First-principles data

Si(SiH3)3-SiH3 silicon model cluster with its Si-Si bond oxidized by CH3C(O)OOH + HF in aqueous solution, extra explicit H2O: 3, etchant: 1 M and preassociated, oxidation: multistep
functional: PBE0-D3(BJ)/SMD//B3LYP-D4
remark: this method missed its lab check
Gibbs free energy of the reactant complex relative to the separated reactants at 25 °C: 22.9 kJ mol⁻¹
activation free energy ΔG‡ from the isolated reactants to TS1 at 25 °C (H transfer with formation of the Si-O bond): 104.7 kJ mol⁻¹
G(intermediate) − G(separated reactants) with the bond still intact at 25 °C: 94.2 kJ mol⁻¹
free energy of the second transition state (Si–O bond forming, Si–Si and O–O bonds breaking, hydrogen transfer) with respect to the isolated reactants at 25 °C: 101.8 kJ mol⁻¹
relative Gibbs energy of the post-reaction complex (25 °C, separated reactants as zero): -424.8 kJ mol⁻¹

the aqueous cleavage of the Si-O bond of Si(CH3)2F-OSiH3 (a cluster model of a low-k organosilicate) by water (helped by H3PO4), 3 further explicit waters, etchant at 1 mol/L, associative path
functional: LC-ωPBE-D3(BJ)/SMD//B3LYP-D4
remark: this method missed its lab check
Gibbs free energy of the reactant complex relative to the separated reactants at 25 °C: 29.0 kJ mol⁻¹
free energy of the Si–O bond-forming transition state TS1 relative to the isolated reactants at 25 °C: 66.0 kJ mol⁻¹
G_rel of the intermediate (adduct, 25 °C, separated reactants as reference): 62.0 kJ mol⁻¹
ΔG(separated reactants → TS2) for Si–O bond cleavage with 2 transfers of H at 25 °C: 86.0 kJ mol⁻¹
relative Gibbs energy of the post-reaction complex (25 °C, separated reactants as zero): 36.5 kJ mol⁻¹

the aqueous cleavage of the Al-Sb bond of AlCl2(H2O)-SbH2 (a cluster model of AlSb) by HBr, 3 further explicit waters, etchant at 1 mol/L, its parts already together, direct path with no adduct
functional: r2SCAN-D4/SMD//B3LYP-D4
remark: this method missed its lab check; includes the metal's uptake of water; the metal may hold too few waters
Gibbs free energy of the reactant complex relative to the separated reactants at 25 °C: 7.5 kJ mol⁻¹
Gibbs free energy of the first transition state (H transfer) relative to the separated reactants at 25 °C: 34.3 kJ mol⁻¹
ΔG of INT relative to isolated reactants at 25 °C (bond uncleaved, no new non-water ligand on the metal): -54.9 kJ mol⁻¹
ΔG(TS2) relative to separated reactants at 25 °C, Al–Br forms and Al–Sb breaks: -0.6 kJ mol⁻¹
relative Gibbs energy of the post-reaction complex (25 °C, separated reactants as zero): -63.6 kJ mol⁻¹

aqueous cleavage of the Si-O bond of SiH2(SiH3)-OH (a cluster model of silicon) by OH⁻, 1 M etchant, 3 more waters treated explicitly, associative channel
functional: r2SCAN-D4/SMD//B3LYP-D4
remark: this method missed its lab check
Gibbs free energy of the reactant complex relative to the separated reactants at 25 °C: -17.1 kJ mol⁻¹
free energy of the Si–O bond-forming transition state TS1 relative to the isolated reactants at 25 °C: 33.5 kJ mol⁻¹
G_rel of the intermediate (adduct, 25 °C, separated reactants as reference): 14.4 kJ mol⁻¹
G_rel(TS2) at 25 °C (Si–O bond rupture, isolated reactants = 0): 33.3 kJ mol⁻¹
relative Gibbs energy of the post-reaction complex (25 °C, separated reactants as zero): -20.7 kJ mol⁻¹

the aqueous cleavage of the Ti-O bond of TiF3-OTi(OH)3 (a cluster model of TiO2) by HF with H3O⁺, 3 further explicit waters, etchant at 1 mol/L, its parts already together, a path on which the metal first binds the new group
functional: PBE0-D3(BJ)/SMD//B3LYP-D4
remark: this method missed its lab check; includes the metal's uptake of water; the metal may hold too few waters; forms with a further bridge, which can be much lower, were left out
Gibbs free energy of the reactant complex relative to the separated reactants at 25 °C: -36.3 kJ mol⁻¹
free energy at 25 °C of the intermediate with the bond unbroken and a new non-aqua ligand on the metal centre, relative to the isolated reactants: -57.5 kJ mol⁻¹
relative Gibbs energy of the post-reaction complex (25 °C, separated reactants as zero): -43.0 kJ mol⁻¹

cleavage of the Si–O bond by HF in water for the Si(OH)2F-OSiH3 cluster model of SiO2, 1 M etchant, 4 more waters treated explicitly, associative channel
functional: r2SCAN-D4/SMD//B3LYP-D4
remark: this method missed its lab check
Gibbs free energy of the reactant complex relative to the separated reactants at 25 °C: 13.3 kJ mol⁻¹
free energy of the Si–F bond-forming transition state TS1 relative to the isolated reactants at 25 °C: 31.8 kJ mol⁻¹
Gibbs energy change from the separated reactants to the first intermediate (adduct) at 25 °C: 7.2 kJ mol⁻¹
relative Gibbs energy of TS2 (hydrogen transfer, 25 °C, separated reactants as zero): 29.9 kJ mol⁻¹
ΔG(separated reactants → adduct Int2) at 25 °C: 32.4 kJ mol⁻¹
relative Gibbs energy of the post-reaction complex (25 °C, separated reactants as zero): 7.9 kJ mol⁻¹

H3O⁺-mediated Si–O bond hydrolysis in Si(OSiH3)(OH)2–OSiH3 (SiO2 cluster model) in aqueous solution, no further explicit waters, etchant at 1 mol/L, associative path
functional: PBE0-D3(BJ)/SMD//B3LYP-D4
remark: this method missed its lab check; with so few waters the separated reactants lie too high, so the etchant seems too reactive
Gibbs free energy of the reactant complex relative to the separated reactants at 25 °C: -7.3 kJ mol⁻¹
free energy of the Si–O bond-forming transition state TS1 relative to the isolated reactants at 25 °C: 77.6 kJ mol⁻¹
G_rel of the intermediate (adduct, 25 °C, separated reactants as reference): 53.6 kJ mol⁻¹
G_rel(TS2) at 25 °C (Si–O bond rupture, isolated reactants = 0): 66.8 kJ mol⁻¹
relative Gibbs energy of the post-reaction complex (25 °C, separated reactants as zero): 30.9 kJ mol⁻¹

aqueous reaction of H2SO5 with GeH2(OH)-GeH3 (a model cluster for germanium) that oxidizes the Ge–Ge bond, extra explicit H2O: 3, etchant: 1 M and preassociated, oxidation: multistep
functional: ωB97M-V/C-PCM//B3LYP-D4
remark: this method missed its lab check
Gibbs free energy of the reactant complex relative to the separated reactants at 25 °C: 3.1 kJ mol⁻¹
free energy of the Ge–O bond-forming transition state TS1 relative to the isolated reactants at 25 °C: 25.6 kJ mol⁻¹
Gibbs energy change from the separated reactants to the first intermediate (adduct) at 25 °C: 23.0 kJ mol⁻¹
relative Gibbs energy of TS2 (hydrogen transfer, 25 °C, separated reactants as zero): 22.8 kJ mol⁻¹
ΔG(separated reactants → adduct Int2) at 25 °C: 12.3 kJ mol⁻¹
relative Gibbs energy of the post-reaction complex (25 °C, separated reactants as zero): -380.1 kJ mol⁻¹